Computed values

HSE gives Os substituting for Mg (Os(Mg)) in a-O-Al-Mg (28.6 at.% Al and 14.3 at.% Mg, balance O) (site-averaged) (remark: this method missed its lab check; a learned potential made the glass) an E_t − E_V, vertical transition +1 → 0 of 4.66 eV, a vertical defect level below E_c, charge state +1 to 0 of 0.51 eV, an E_t − E_V, vertical transition 0 → +1 of 1.80 eV, a vertical defect level below E_c, charge state 0 to +1 of 3.38 eV, an E_t − E_V, vertical transition -1 → 0 of 2.81 eV and a vertical defect level below E_c, charge state -1 to 0 of 2.37 eV.
r²SCAN+rVV10 gives a-Si₀.₇₄Ba₀.₁₅B₀.₁₁O₁.₇₉ (remark: a learned potential made the glass) an average Born effective charge of B of 2.21 e, an average Born effective charge of Ba of 2.55 e, an average Born effective charge of O of -1.68 e and an average Born effective charge of Si of 3.22 e.
r²SCAN+rVV10 gives amorphous silicon-carbon-nitrogen-hydrogen (25 at.% Si, 42 at.% C, 17 at.% N and 16 at.% H, 2.032 g/cc) (remark: a learned potential made the glass) an elastic modulus of 123.924 GPa, an average number of nearest neighbors per atom of 3.341, an average bond distance of 1.713 angstrom, a formation energy of -0.029 eV/atom and a hydrostatic stress (compression positive) of -2.980 GPa.
r²SCAN+rVV10 gives amorphous B36N27H21Si16 at 2.786 g/cm³ (remark: a learned potential made the glass; the glass is under strong stress; this method failed its lab check; its conductivities tend to be low) a thermal conductivity at 300 K from Allen-Feldman theory of 1.28 W/(m K) and a thermal diffusivity coefficient at 300 K of 0.530 mm²/s.
r²SCAN predicts that C substituting for O (C(O)) in a-O-La-Al (20 at.% La and 20 at.% Al, balance O) (site-averaged, E_F at VBM, referenced to graphite and molecular O₂) (remark: the same calculation in HSE06 failed its lab check; a learned potential made the glass) has a formation energy of the defect with charge +2 of 3.67 eV, a formation energy of the defect with charge +1 of 5.70 eV, a formation energy of the defect with charge 0 of 8.58 eV, a formation energy of the defect with charge -1 of 11.11 eV and a formation energy of the defect with charge -2 of 14.12 eV.
r²SCAN with HSE06's shift gives a-Si₀.₆₁Al₀.₃₃B₀.₀₆O₁.₈ (remark: a learned potential made the glass) a computed band gap energy by the Tauc method of 6.588 eV and a n(633 nm) of 1.511.
r²SCAN+rVV10 predicts that amorphous In75Si19Sn6 oxide (remark: a learned potential made the glass) has a glass-limit thermal conductivity at 300 K from Cahill's formula of 0.92 W/(m K), a Cahill–Pohl κ_min(T → ∞) of 1.0 W/(m K), a longitudinal sound velocity of 4.99 km s⁻¹ and a transverse elastic wave velocity of 2.55 km s⁻¹.
r²SCAN gives amorphous Fe68Zr20Co12 (remark: a learned potential made the glass) a phonon heat capacity C_v(100 K) in the harmonic approximation of 0.231 J g⁻¹ K⁻¹, a phonon heat capacity C_v(150 K) in the harmonic approximation of 0.303 J g⁻¹ K⁻¹, a phonon heat capacity C_v(200 K) in the harmonic approximation of 0.338 J g⁻¹ K⁻¹, a phonon heat capacity C_v(250 K) in the harmonic approximation of 0.356 J g⁻¹ K⁻¹, a phonon heat capacity C_v(300 K) in the harmonic approximation of 0.367 J g⁻¹ K⁻¹ and a phonon heat capacity C_v(400 K) in the harmonic approximation of 0.378 J g⁻¹ K⁻¹.